[r2SCAN+D4] rhombohedral Al1 Ga1 In2 O6 (space group No. 146) (remark: doubtful: it includes the strain energy of another functional's geometry): ΔE_mix vs. R3c InGaO3 and R3c InAlO3 = 3.753 meV atom⁻¹
[PBEsol] ZrTa2C3 (space group C2/m): unit-cell parameter a = 16.56 angstrom, cell length b = 3.190 angstrom, c-axis lattice parameter = 5.523 angstrom, lattice parameter β (conventional cell) = 109.4 deg
[r2SCAN] CoNiSi2 (space group P21), (100) surface, 13.2 Å film: surface energy γ = 1.9 J m-2
[PW91] Co, (0001)-oriented film, thickness ~12 Å, Pd replacing the outermost Co atoms: density of states within about 0.2 eV of the Fermi energy = 0.905 states/eV per atom, degree of spin polarisation around EF = -57.54 %, highest spin magnetic moment among all atomic sites = 1.710 μ_B
[PBEsol] tetragonal Ga1 In1 Te5 (space group No. 82): calculated electronic band gap = 0.8 eV
[r2SCAN] cubic F6 K2 Mg1 Zn1 (space group No. 225) (remark: doubtful): harmonic average of the effective mass of holes over crystal directions = 4.761 m_0
[HSE03] hexagonal Br1 Mo1 P1 (space group No. 186), free-standing 2D crystal, 2-layer slab (remark: doubtful: the step to a band edge, which was taken from another method's bands, may not hold here): workfunction = 6.2 eV
[PBEsol] trigonal Mg1 S3 Zn2 (space group No. 156), neutral Mg vacancy defect (site 1 of 2), cell size N_atoms = 36: mean outward relaxation of the nearest neighbours around the defect = -0.139 angstrom, max. displacement of host atoms = 0.171 angstrom